We ran r2SCAN on Ti migration by the vacancy mechanism in WC (space group P-6m2) (on W's site, paired with a vacancy of W) and found that its Bader charge of Ti (in the lowest state) is 1.69 e, its magnetic moment of Ti (in the lowest state) is 0 μB, its relaxation volume (in the lowest state) is -2.0 Å³, its shortest Ti-C distance (in the lowest state) is 2.18 Å and its shortest Ti-W distance (in the lowest state) is 2.81 Å.